Computed values

andradite (Ca3Fe2Si3O12) by PBE+U => bulk modulus K 136 GPa [experimental value: bulk modulus 159 GPa (andradite (garnet), single crystal, single-crystal X-ray diffraction)]
gadolinium hexaboride (Pm-3m) by r2SCAN+D4 => bulk modulus K 182 GPa [experimental value: bulk modulus 190 GPa (single crystal, 298 K, X-ray compression)]